Within GGA-PBEsol, Nb2CrIr9 (P4/mmm) is found to have a mean density of states in a window of roughly ±0.4 eV centred on E_F of 0.614 states/eV per atom, a spin polarization near E_F of 27.06 % and a largest atomic spin magnetic moment of 1.520 μ_B. Within HSE, Mg on the Zn site in BaSr2Zn (C2/m) (substituted fraction x = 1/8) is found to have a mean density of states in a window of roughly ±0.4 eV centred on E_F of 0.885 states/eV per atom. Within SOGGA, P on the N site (site 1 of 3) in Zr7C2N5 (P-1) (substituted fraction x = 1/10) is found to have a mean density of states in a window of roughly ±0.4 eV centred on E_F of 0.306 states/eV per atom. Within r²SCAN, Al on the Pt site in Ca2Pt3Sn (R-3m) (substituted fraction x = 1/12) is found to have a mean density of states in a window of roughly ±0.4 eV centred on E_F of 0.435 states/eV per atom. Within r²SCAN, a neutral Pt vacancy (site 5 of 5) in NbMoPt14 (P4/mmm) (32-atom cell) is found to have a mean density of states in a window of roughly ±0.4 eV centred on E_F of 0.822 states/eV per atom. Within r2SCAN+SOC, Sr5Al5Sn (P-6m2) (remark: doubtful) is found to have a mean density of states in a window of roughly ±0.4 eV centred on E_F of 0.351 states/eV per atom. Au on the Ni site in Sc2RuNi (P4/mmm) (substituted fraction x = 1/8) was studied in rVV10, where its mean density of states in a window of roughly ±0.4 eV centred on E_F equals 0.468 states/eV per atom. Zr on the Ta site in TiTaCo2Al4 (P4mm) (substituted fraction x = 1/4) was studied in GGA-PBEsol, where its mean density of states in a window of roughly ±0.4 eV centred on E_F equals 0.723 states/eV per atom. Within HSE, Si on the Ge site (10-fold site) in ZrTi6Ge4 (C2/m) (substituted fraction x = 1/12) is found to have a mean density of states in a window of roughly ±0.4 eV centred on E_F of 0.637 states/eV per atom. Within r2SCAN+SOC, neutral antisite Ru on the W sublattice in WRu3Ge4 (R3) (simulation box of 32 atoms) is found to have a mean density of states in a window of roughly ±0.4 eV centred on E_F of 0.568 states/eV per atom. ordered ScZrSe2.5S0.5 (Pm) was studied in HSE, where its mean density of states in a window of roughly ±0.4 eV centred on E_F equals 0.224 states/eV per atom and its mixing energy relative to ScZrSe3 and ScZrS3 in the P-6c2 structure equals 2.828 meV per atom. Within GGA-PBEsol, a neutral Ni vacancy (next to 4 Ni and 8 Pt) in NiPt (C2/m) (32-atom cell) (remark: doubtful: it relaxed to a cell whose proportions differ from the given one's by over 8%) is found to have a mean density of states in a window of roughly ±0.4 eV centred on E_F of 1.512 states/eV per atom, a spin polarization near E_F of -36.00 %, a total spin moment m_s of the cell of 13.99 μ_B and a largest atomic spin magnetic moment of 0.793 μ_B. Ca on the Li site in LiRuO3 (R-3c) (substituted fraction x = 1/8) was studied in GGA-PBEsol (remark: doubtful: a missing or small moment may come from starting with too little spin, or none), where its mean density of states in a window of roughly ±0.4 eV centred on E_F equals 0.624 states/eV per atom. Within r2SCAN+rVV10+SOC, a neutral In vacancy defect in ScCu9In2 (C2/m) (simulation box of 36 atoms) is found to have a mean density of states in a window of roughly ±0.4 eV centred on E_F of 0.444 states/eV per atom. A neutral Ni vacancy (site 3 of 3) in Zr2PdNi3In2 (P-4m2) (32-atom cell) was studied in GGA-PBEsol, where its mean density of states in a window of roughly ±0.4 eV centred on E_F equals 0.700 states/eV per atom. Mn on the Ti site in TiNb2Al2 (P4/mbm) (substituted fraction x = 1/6) was studied in r²SCAN, where its mean density of states in a window of roughly ±0.4 eV centred on E_F equals 0.725 states/eV per atom, its spin polarization near E_F equals 2.29 % and its largest atomic spin magnetic moment equals 3.897 μ_B. Neutral antisite Ga on the Ir sublattice in IrZnGa4 (I4/mcm) (simulation box of 24 atoms) was studied in HSE, where its mean density of states in a window of roughly ±0.4 eV centred on E_F equals 0.326 states/eV per atom. Within SCAN+rVV10, Pb on the Ga site in Hf6RuGa2 (P-62m) (substituted fraction x = 1/6) is found to have a mean density of states in a window of roughly ±0.4 eV centred on E_F of 0.900 states/eV per atom. Within MVS, a neutral Ru vacancy defect in Mg3Ru2Ga3 (P-62m) (simulation box of 24 atoms) is found to have a mean density of states in a window of roughly ±0.4 eV centred on E_F of 0.416 states/eV per atom. HfU3N4 (Pm-3m) was studied in r²SCAN, where its mean density of states in a window of roughly ±0.4 eV centred on E_F equals 1.014 states/eV per atom, its spin polarization near E_F equals 57.26 % and its largest atomic spin magnetic moment equals 0.975 μ_B. Within GGA-PBEsol, a neutral N vacancy defect (next to 6 Ti) in Ti5Hf2C2N5 (P-1) (simulation box of 28 atoms) is found to have a mean density of states in a window of roughly ±0.4 eV centred on E_F of 0.348 states/eV per atom. Within SG4, BaZn3Ga4 (P4/mmm) (remark: doubtful) is found to have a mean density of states in a window of roughly ±0.4 eV centred on E_F of 0.387 states/eV per atom. Within r²SCAN, Zr3AlSe (Cmcm) is found to have a mean density of states in a window of roughly ±0.4 eV centred on E_F of 0.557 states/eV per atom, a Voigt–Reuss–Hill shear modulus of 55.65 GPa, a VRH Young's modulus of 142.9 GPa, a VRH Poisson's ratio of 0.284, a polycrystalline longitudinal sound velocity of 5.611 km/s and a v_t (polycrystal) of 3.082 km/s. Zr on the Hf site in HfRu2FeC (P2/m) (substituted fraction x = 1/6) was studied in r²SCAN, where its mean density of states in a window of roughly ±0.4 eV centred on E_F equals 0.429 states/eV per atom.